PBE+D3(BJ) gives Sb2S3 (R-3m) an a-axis lattice constant of 3.880 angstrom, a cell length c of 27.16 angstrom, a theoretical density of 4.779 g cm⁻³, an average nearest-neighbor distance of 2.705 angstrom and an average interlayer distance d of 9.054 angstrom. When Sb2S3 (stibnite, Pnma) is measured, the density is 4.5 g/cm³ (specific gravity). PET-OMat-S (machine-learned potential) predicts that a HfWO4(101) slab (P4/mmm) (film thickness 11.5 Å) has a specific surface energy of 1.05 J/m2. PBEsol gives ZrPtS4 (Imma) a calculated band gap of 0.46 eV. r²SCAN+rVV10 gives a neutral Al vacancy (site 4 of 7) in Al7P6As (Cm) (42-atom cell, from the pure elements) (remark: doubtful: it includes the strain energy of another functional's geometry) a formation energy E_f of 5.49 eV. PBE gives a ZrCu2Cd(110) slab (Fm-3m) (film thickness 4.5 Å) a specific surface energy of 1.28 J/m2. PBEsol gives a TiSb2(101) slab (I4/mcm) (film thickness 10.8 Å) a work function of 4.26 eV. PET-OMat-S (machine-learned potential) gives AuCuSn2 (P-6m2) a compression modulus of 71 GPa. LDA gives a Sr2PbO4-type Cd2SnO4(010) slab (film thickness 14.9 Å) an electron affinity of 5.50 eV.